DFT results

## MnAl2Si [P42/mnm], gap: own, wavelength: 365, period: 100, width: 30, height: 75
r²SCAN, with independent particles results
optical constant n of the film at a wavelength of 365 nm: 3.95
k_film(365 nm): 2.27

## Co2Dy3Ge4 [C2/m]
r²SCAN results
remark: 4f moments left out
highest magnetic moment on any atom: 1.19 Bohr magnetons
net magnetization: 0.00 T
abs(P(EF)): 0.00 %
energy advantage of parallel spin alignment over the best alternative arrangement: -21 meV per magnetic atom

## Ti4Sr3BaO12 [P4/mmm]
MPB, on r²SCAN with the gap of HSE06 results
lower wavelength bound of a waveguide's anomalous-dispersion regime: 693 nm

## Sr5BaO6 [C2/m]
r²SCAN+rVV10 results
net magnetization: 0.00 Bohr magnetons per atom

## Au4MgSc3(0001) [R-3m]
r²SCAN+rVV10 results
surface energy σ: 1.39 J/m²

## Ba4O3 [Pm-3m]
r²SCAN results
rms Fermi velocity: 4.97 10⁵ m/s
Drude plasma frequency for E ∥ a: 2.84 eV
ωp (E ∥ b): 2.84 eV
ωp (E ∥ c): 2.84 eV

## InScS3 [R3c]
r²SCAN results
calculated E_gap: 2.17 eV

## BiAgPd3 [Cm]
r²SCAN+rVV10 results
mean atomic volume: 17.1 Å³/atom

## Mn6ScSi6(11-20) [P6/mmm]
r²SCAN results
surface energy σ: 1.93 J/m²

## SnPd5Mg2(100) [Pbam]
r²SCAN results
WF: 4.22 eV

## GaYN2 [Pna2_1]
HSE results
mean atomic volume: 14.3 Å³/atom

## AlHf2N MAX phase [P6_3/mmc]
Ziman's formula (on r²SCAN's electron-phonon coupling, with PBEsol's spin-orbit correction) results
r2SCAN phonon-limited temperature coefficient of resistivity α at 300 K with any correction for spin-orbit coupling: 0.400 % per K

## WSn3O6 [R3]
r²SCAN results
K0: 26 GPa

## TaMgLaSrO6 [P2_1], temperature: 300, mass of: Sr, mass: 138.9
Boltzmann equation in r²SCAN, with Sr's mass set to 138.9 results
average lattice thermal conductivity at 300 K (BTE, r2SCAN) with the atomic mass of one element changed: 3.61 W/mK
largest eigenvalue of κ_lat (r2SCAN, phonon BTE, T = 300 K, one element's mass altered): 3.78 W/mK
smallest principal component of the lattice thermal conductivity tensor at 300 K from the Boltzmann transport equation with r²SCAN and a modified mass for one element: 3.52 W/mK
κ_lat anisotropy ratio (max/min) at 300 K from the r2SCAN phonon BTE with mass substitution on a single element: 1.08
isotopically pure average lattice thermal conductivity at 300 K (r2SCAN, BTE, one element's mass changed): 3.62 W/mK
mean fractional linewidth ⟨Γ/ω⟩ at T = 300 K from the phonon BTE (r2SCAN, one element assigned a different mass): 2.87 %

## NbTe5 [Cmcm]
r²SCAN results
resistivity–mean free path product: 28.2 10⁻¹⁶ Ω m²
best-axis resistivity scaling figure of merit ρ0 × λ: 18.6 10⁻¹⁶ Ω m²
resistivity–mean free path product along the least favorable axis: 181.0 10⁻¹⁶ Ω m²
spin polarization of the current (negative for minority spin): 0.00 %

## Al3La4O10(001) [I4/mmm]
r²SCAN results
surface energy σ: 0.94 J/m²

## MnNiSi [Pnma]
r²SCAN results
ρ: 6.55 g/cc
energy above the convex hull of competing phases: -70 meV per atom
cohesive energy: 4.71 eV/atom
DOS(EF): 0.24 per eV per atom

## Sc4SbTe3 [Cmmm]
r²SCAN+rVV10 results
heat of formation: -1.27 eV/atom

## scheelite-type BaMoO4 [I41/a]
r²SCAN with the gap of HSE06, with independent particles results
k_film(532 nm): 0.00
optical constant n of the film at a wavelength of 532 nm: 1.99

## MgSiAsP [I212121]
DD-r²SCANH with spin-orbit coupling results
calculated E_gap: 2.06 eV

## Zn2NCl [Pna21], (011) surface
r²SCAN results
surface energy σ: 0.73 J/m²

## GaZn2CuTe4 [I-42m], temperature: 300
Boltzmann equation in PET-MAD, on a structure that the potential relaxed and DFT didn't results
average lattice thermal conductivity at 300 K from the Boltzmann transport equation with a machine-learned potential: 12.75 W/mK
lattice thermal conductivity along the most conductive direction at 300 K from the Boltzmann transport equation with a machine-learned potential: 13.24 W/mK
smallest principal value of the MLIP-based BTE lattice thermal conductivity tensor at 300 K: 12.51 W/mK
κL,max/κL,min at 300 K (MLIP, BTE): 1.06
isotropic average of κl at 300 K in the absence of isotopic disorder (MLFF-based Boltzmann transport calculation): 13.11 W/mK
average fractional linewidth Γ/ω at T = 300 K from the phonon BTE with an ML potential: 1.04 %

## Th2CN [P4/mmm]
Eliashberg theory (on r²SCAN's linear response, with PBEsol's spin-orbit correction) results
clean-limit coherence length (r2SCAN, with any SOC correction): 56 nm
λ × mean-squared phonon energy from r2SCAN (SOC correction included, if any): 754 meV²
logarithmic average phonon frequency ω_log in r2SCAN, including any spin-orbit correction: 27.0 meV

## NiCoMg [Amm2]
r²SCAN results
heat of formation: -0.07 eV/atom